Computed values

Within DFT-r2SCAN, CeSnOS₂ [P4/nmm] is found to have a m(Ce) of 0.59 μ_B. Within DFT-HSE06, NaCoMnCl6 [C2/c] is found to have a calculated electronic band gap of 1.79 eV.